Simulation summary

BaCoF5 (P212121) by r²SCAN+U shifted to the HSE06 gap -> a-axis refractive index at 589 nm 1.60, refractive index for 589 nm light polarised parallel to the b-axis 1.64, n (E ∥ c, λ = 589 nm) 1.63
RhScO3 (Pnma, no. 62) by r²SCAN shifted to the HSE06 gap -> a-axis refractive index at 589 nm 2.84, refractive index for 589 nm light polarised parallel to the b-axis 2.72, n (E ∥ c, λ = 589 nm) 2.77
MoSe6ICl6 (P-1, no. 2) by r²SCAN+U+rVV10 shifted to the HSE06 gap -> principal refractive index at 589 nm (axis inclined 25° to c) 2.50, refractive index at 589 nm for light polarized at 25° to b 2.74, index of refraction at 12° to the a-axis for a wavelength of 589 nm 3.75
Bi2CaB4O10 (P-1, no. 2) by r²SCAN shifted to the HSE06 gap with spin–orbit coupling -> refractive index at 589 nm for light polarized at 3° to b 1.94, principal refractive index at 589 nm (axis inclined 49° to c) 2.00, index of refraction at 32° to the a-axis for a wavelength of 589 nm 2.01
YCsP2Se7 (C2, no. 5) by r²SCAN+rVV10 shifted to the HSE06 gap -> n (E ∥ c, λ = 589 nm) 2.53, refractive index for 589 nm light polarised parallel to the b-axis 2.57, RI (589 nm, ⊥ bc plane) 2.68
SrCuZnP2O8 (P-1, no. 2) by r²SCAN shifted to the HSE06 gap -> refractive index at 589 nm for light polarized at 43° to b 1.67, refractive index at 589 nm for light polarized at 50° to b 1.73, principal refractive index at 589 nm (axis inclined 33° to c) 1.74
CuHgSe2O6 (P2_1/c, no. 14) by r²SCAN shifted to the HSE06 gap -> refractive index for 589 nm light polarised parallel to the b-axis 1.89, index of refraction at 9° to the a-axis for a wavelength of 589 nm 1.98, 589 nm index of refraction with vibration direction nearly normal to (001) 2.00
HgKCsBr4 (P2_1/m, no. 11) by r²SCAN+rVV10 shifted to the HSE06 gap -> 589 nm index of refraction with vibration direction approximately normal to (100) 1.85, refractive index for 589 nm light polarised parallel to the b-axis 1.86, principal refractive index at 589 nm (axis inclined 8° to c) 1.87
CdTl2Br3Cl (Immm, no. 71) by r²SCAN+rVV10 shifted to the HSE06 gap -> a-axis refractive index at 589 nm 2.10, refractive index for 589 nm light polarised parallel to the b-axis 2.10, n (E ∥ c, λ = 589 nm) 2.23
VF4 (Pmna) by r²SCAN+U+rVV10 shifted to the HSE06 gap -> a-axis refractive index at 589 nm 1.61, refractive index for 589 nm light polarised parallel to the b-axis 1.80, n (E ∥ c, λ = 589 nm) 1.71
Tm2TbTl3Se6 (C2/m, no. 12) by r²SCAN+rVV10 shifted to the HSE06 gap -> refractive index for 589 nm light polarised parallel to the b-axis 2.94, a-axis refractive index at 589 nm 2.94, refractive index at 589 nm normal to the ab plane 3.08
Cu2HgSiS4 (Pmn21) by r²SCAN shifted to the HSE06 gap -> a-axis refractive index at 589 nm 2.91, refractive index for 589 nm light polarised parallel to the b-axis 2.83, n (E ∥ c, λ = 589 nm) 3.03